{"compound": "BaNiF6", "space_group": "#166", "system": "element: F", "method": "an NMR calculation (GIPAW in PBEsol)", "largest ¹⁹F CSA span (Ω) [ppm]": 165}